{"compound": "H-terminated Si0.5Ge0.5(100)-(2×1) (one H per dimer atom)", "system": "reaction Si-H* + Hf(NEtMe)4 → Si-NEtMe* + HfH(NEtMe)3 (Hf(NEtMe)4 = tetrakis(ethylmethylamido)hafnium), 1.22 nm² supercell, gas pressure 10 Pa", "method": "transition-state theory on r2SCAN+rVV10", "remark": "this method missed its lab check on sticking probabilities; a lower path may exist; crowded by its periodic images; one random arrangement of the alloy; with estimated vibrations", "common logarithm of the net per-site reaction rate in s⁻¹ at 150 °C, competition from other reactions ignored": -4.7, "common logarithm of the net per-site reaction rate in s⁻¹ at 250 °C, competition from other reactions ignored": -4.3, "common logarithm of the net per-site reaction rate in s⁻¹ at 350 °C, competition from other reactions ignored": -4.0, "common logarithm of the net per-site reaction rate in s⁻¹ at 450 °C, competition from other reactions ignored": -3.8}
{"compound": "bare Cu(111) surface", "system": "reaction HfCl4 → HfCl3* + Cl* at a full inhibitor layer of hexafluoroacetylacetone (enol) (bound by Hhfac → C5HO2F6* + ½ H2; 2.7 per nm²), 1.48 nm² supercell, gas pressure 10 Pa", "method": "transition-state theory on optB88-vdW//r2SCAN+rVV10", "remark": "not checked against measurements; from a constrained structure, not a true saddle; the inhibitors move aside, over an unknown barrier; the top may be a constrained point on the way into the layer; with estimated vibrations", "common logarithm of the net per-site reaction rate in s⁻¹ at 150 °C, competition from other reactions ignored": -6.5, "common logarithm of the net per-site reaction rate in s⁻¹ at 250 °C, competition from other reactions ignored": -5.1, "common logarithm of the net per-site reaction rate in s⁻¹ at 350 °C, competition from other reactions ignored": -4.2}
{"compound": "non-crystalline RuO2 skin on Ru(0001) carrying 3.8 OH groups per nm² (native oxide of ruthenium, modelled)", "system": "reaction Zr(NMe2)4 → C8H23N4Zr* + H* (by C-H scission; Zr(NMe2)4 = tetrakis(dimethylamido)zirconium), 1.57 nm² supercell, gas pressure 10 Pa", "method": "transition-state theory on optB88-vdW//r2SCAN+rVV10", "remark": "r2SCAN+rVV10 missed its lab check on sticking probabilities; includes a change of the surface's moments; includes a rearrangement of the surface; its electronic state is in doubt; one patch of a glass that a learned potential made; with estimated vibrations", "log10 of the rate constant from the adsorbed state in s⁻¹ at 250 °C": -1.0}
{"compound": "amorphous HfO2 with 6.7 OH per 100 Å² of surface", "system": "tetrakis(dimethylamido)hafnium adsorbed on a full inhibitor layer of phenylphosphonic acid (bound by PhPO3H2 + OH* → PC6H5O3* + H* + H2O; 3.3 per nm²), 1.19 nm² of surface per supercell", "method": "transition-state theory on HSE06-D3(BJ)//r2SCAN+rVV10", "remark": "not checked against measurements; one patch of a glass that a learned potential made; with estimated vibrations", "Arrhenius parameter Ea of molecular desorption at 250 °C [eV]": 0.94, "log10(k_des/s⁻¹) for molecular desorption at 150 °C": 7.8, "log10(k_des/s⁻¹) for molecular desorption at 250 °C": 10.0, "log10(k_des/s⁻¹) for molecular desorption at 350 °C": 11.4}
{"compound": "amorphous MoO3 with 4.1 OH/nm² (model of the native oxide on Mo)", "system": "reaction O-H* + Ru(EtCp)(dmpd) → O-Ru(dmpd)* + EtCpH (Ru(EtCp)(dmpd) = (2,4-dimethylpentadienyl)(ethylcyclopentadienyl)ruthenium), 1.46 nm² of surface per supercell", "method": "HSE06-D3(BJ)//r2SCAN+rVV10", "remark": "not checked against measurements; one patch of a glass that a learned potential made", "reaction energy before product desorption, relative to the separated reactants [eV]": -0.76, "ΔEr for non-interacting reactants going to non-interacting products [eV]": 0.38, "product desorption energy [eV]": 1.14}
{"compound": "Mo(110)-(2×1)-O (0.5 ML, threefold hollow sites)", "system": "(cyclopentadienyl)tris(dimethylamido)hafnium adsorbed, 1.12 nm² of surface per supercell", "method": "optB88-vdW//r2SCAN+rVV10", "remark": "not checked against measurements; crowded by its periodic images", "energy change on adsorption of the intact molecule (negative if bound) [eV]": -1.75}
{"compound": "pristine (100) surface of TiN", "system": "tricarbonyl(trimethylenemethane)ruthenium adsorbed on a full inhibitor layer of trimethoxy(phenyl)silane (bound by SiPh(OMe)3 → SiC8H11O2* + CH3O*; 1.1 per nm²), 1.78 nm² of surface per supercell", "method": "transition-state theory on rev-vdW-DF2//r2SCAN+rVV10", "remark": "not checked against measurements; the adsorbed precursor has a lower state, perhaps behind a barrier; with estimated vibrations", "log10(k_des/s⁻¹) for molecular desorption at 150 °C": 12.3}
{"compound": "bare Ru(0001) surface", "system": "reaction [C6H6N]* + Hf(MeCp)2Me2 → Me* + [C6H6N]Hf(MeCp)2Me* (Hf(MeCp)2Me2 = dimethylbis(methylcyclopentadienyl)hafnium) at a full inhibitor layer of aniline (bound by aniline → C6H6N* + ½ H2; 1.9 per nm²), less one molecule per cell,, 1.57 nm² supercell, gas pressure 10 Pa", "method": "transition-state theory on rev-vdW-DF2//r2SCAN+rVV10", "remark": "not checked against measurements; from a constrained structure, not a true saddle; the product can fall back, so it assumes a further step that takes 1 s; the true top may be higher; with estimated vibrations", "common logarithm of the net per-site reaction rate in s⁻¹ at 150 °C, competition from other reactions ignored": -2.3, "common logarithm of the net per-site reaction rate in s⁻¹ at 250 °C, competition from other reactions ignored": -1.7, "common logarithm of the net per-site reaction rate in s⁻¹ at 350 °C, competition from other reactions ignored": -1.5}